Crystal & Space group & Case & Functional & Remark & Result \\
\hline
BN & F-43m & vacancy of B, net spin 2 μB at charge +1 and 3 μB at charge 0, in a metastable form at charge +1 & DD-r2SCAN & may be a broken-symmetry spin state; such barriers missed their lab check, and real ones can be far lower & classical hole capture barrier at charge 0 from the configuration coordinate diagram 0.08 eV; nonradiative hole capture barrier in the Marcus approximation, charge state 0 before capture 0.07 eV \\
H loss from SiH₂I₂* to give SiHI₂* and H* on the Si-terminated (111) facet of C54-type TiSi₂ already carrying 8.8 Si adatoms per nm² & - & supercell area of 1.36 nm² & rev-vdW-DF2 & - & transition-state Si–H bond length for the bond being broken 1.72 Å; ν‡ (magnitude of the imaginary frequency, fixed slab) 425 cm⁻¹; Bader charge on the adsorbate in the transition state (net) -0.36 e; ZPE(TS) − ZPE(reactant state) -0.11 eV \\
Ir(CF₃C(O)CC(CF₃)O)(CO)₂ adsorbed on the Ir(100) surface & - & - & optB88-vdW//rev-vdW-DF2 & the same calculation in rev-vdW-DF2 missed its lab check & formation energy (reference states: Ir(s), CH₄(g), H₂O(g), HF(g), H₂(g)) 10.39 eV \\
gallium zinc oxide (amorphous, 2 Ga per 1 Zn) & - & Zn atom (bonded to 4 O at 1.93 to 1.99 Å), sample 8, generated by quenching, no defect introduced & LAK on r2SCAN geometries & such values missed their lab check; a learned potential made the glass; the sign means little, as η is near 1 & electric quadrupole interaction constant C_Q(⁶⁷Zn) -11.2 MHz \\